Computed values

Q: What does GGA-PBEsol give for O1 Sn1 (P2$_{1}$2$_{1}$2$_{1}$)?
A: The formation energy per atom is -1.3 eV atom⁻¹.
As measured, O1 Sn1 (tetragonal, P4/nmm) has a formation enthalpy of -286 kJ/mol.